First-principles data

optB88-vdW run on MgZn2-type ScOs₂ finished: net spin moment = 0.00 μB per atom
HSE06+D3 run on hexagonal Mn₅Si₃ finished: net spin moment = 1.93 μB per atom
PBE+U run on O'3-NaNiO2 (C2/m) (remark: in its own antiferromagnetic order) finished: net spin moment = 0.00 μB per atom
optB86b-vdW run on rhombohedral cobaltous carbonate (CoCO₃) (R3̄c) (remark: in its own antiferromagnetic order) finished: net spin moment = 0.00 μB per atom